Computed values

HSE gives CuGaGeS₄ (I4̄) a computed band gap of 2.88 eV.
r²SCAN predicts that Zr₃₁ReGa₁₆ (Fmm2) has a magnetization M of 0.00 μ_B/atom.
r²SCAN predicts that the (1 1 2) surface plane of barium cyanamide (BaCN₂) (I4/mcm) has an E_surf of 0.50 J m-2.
r²SCAN+D4 gives scandium tellurate (Sc₂TeO₆) (P321) a B_0 of 171 GPa.